HSE06 gives monoclinic Fe1 Mn1 V6 Zr1 [Cm] (remark: doubtful: it includes the strain energy of another functional's geometry) a formation energy referenced to the C2/m phases of ZrV₆Mn₂ and ZrV₆Fe₂ of -2.434 meV/atom.